The (331) facet of As2S5 in No. 43 was studied in r2SCAN+rVV10 (remark: perhaps lowered by a distortion), where its γ_surf equals 0.33 J m⁻².
Within DFT (r2SCAN), the (100) surface of Sr2Au5Zn5 in Cmmm is found to have a γ_surf of 0.91 J m⁻².
The (11-1) surface of Mg4SiS6 in Cc was studied in DFT (r2SCAN), where its γ_surf equals 0.51 J m⁻².
The (102) facet of β-TiCu3 was studied in DFT (r2SCAN), where its γ_surf equals 2.09 J m⁻².
Within DFT (r2SCAN), the (120) facet of Li3AsO4 in No. 31 is found to have a γ_surf of 0.57 J m⁻².
Within DFT (r2SCAN), the (10-12) facet of Sc3IrZn2 in No. 164 is found to have a γ_surf of 1.64 J m⁻².
Within r2SCAN+U, the (001) facet of inverse spinel NiGa2O4 in No. 74 is found to have a γ_surf of 1.55 J m⁻².
Within DFT (r2SCAN), the (221) facet of LiMgP in No. 215 is found to have a γ_surf of 0.75 J m⁻².
The (102) surface of Sc4O4TeS2 in Amm2 was studied in DFT (r2SCAN) (remark: may be polar), where its γ_surf equals 0.56 J m⁻².
The (0001) facet of InZr4Te8 in No. 164 was studied in DFT (r2SCAN), where its γ_surf equals 0.05 J m⁻².
The (11-20) facet of HgInPSe in No. 160 was studied in r2SCAN+rVV10, where its γ_surf equals 0.55 J m⁻².
Within DFT (r2SCAN), the (104) facet of Gd2Cu2As3O in No. 129 is found to have a γ_surf of 0.84 J m⁻².
The (310) facet of Ti4TaC4 in No. 87 was studied in DFT (r2SCAN), where its γ_surf equals 2.11 J m⁻².
The (041) surface of CaCuIn2 in Cmcm was studied in DFT (PBEsol), where its γ_surf equals 0.85 J m⁻².
Within r2SCAN+rVV10, the (103) facet of Ta2Cr in No. 139 is found to have a γ_surf of 3.03 J m⁻².
The (101) facet of SrAuIn3 in No. 107 was studied in DFT (r2SCAN), where its γ_surf equals 0.71 J m⁻².
Within DFT (r2SCAN), the (001) facet of LaGeH in No. 63 is found to have a γ_surf of 0.94 J m⁻².
The (101) facet of stannite-type Cu2ZnSiTe4 was studied in DFT (r2SCAN), where its γ_surf equals 0.42 J m⁻².
Within r2SCAN+rVV10, the (110) facet of YMoN3 in No. 15 is found to have a γ_surf of 1.29 J m⁻².
The (101) facet of NaAs in No. 14 was studied in r2SCAN+rVV10, where its γ_surf equals 0.39 J m⁻².
Within DFT (r2SCAN), the (10-11) facet of CaPbTe2 in No. 166 is found to have a γ_surf of 0.39 J m⁻².
Within DFT (r2SCAN), the (120) facet of Zr3P in No. 86 is found to have a γ_surf of 1.87 J m⁻².
The (100) surface of Ca2B6O11 in P21/c was studied in DFT (r2SCAN), where its γ_surf equals 0.80 J m⁻².
The (301) facet of P2S3 in No. 62 was studied in r2SCAN+rVV10 (remark: perhaps lowered by a distortion), where its γ_surf equals 0.21 J m⁻².
Within DFT (r2SCAN), the (111) facet of HfSnO4 in No. 13 is found to have a γ_surf of 1.39 J m⁻².
The (0001) facet of InAs2Te4 in No. 166 was studied in r2SCAN+rVV10, where its γ_surf equals 0.19 J m⁻².
Within DFT (r2SCAN), the (10-10) facet of HoNiCu4 in No. 187 (non-spin-polarized) is found to have a γ_surf of 1.57 J m⁻².
The (010) surface of BiTa2O6F in Imma was studied in DFT (r2SCAN) (remark: perhaps lowered by a distortion), where its γ_surf equals 0.76 J m⁻².
Within DFT (r2SCAN), the (110) facet of Ag3Au2Sn in No. 70 is found to have a γ_surf of 0.73 J m⁻².
The (10-12) facet of PdBi in No. 194 was studied in DFT (r2SCAN), where its γ_surf equals 0.76 J m⁻².
Within DFT (r2SCAN), the (30-31) facet of CaCdPb in No. 189 is found to have a γ_surf of 0.72 J m⁻².
The (10-10) facet of NiAs-type TiSb in No. 194 was studied in DFT (r2SCAN), where its γ_surf equals 1.11 J m⁻².